DFT results

When KFeCl4 (P-1) is calculated with r²SCAN+U+rVV10, the largest atomic moment is 3.90 μB.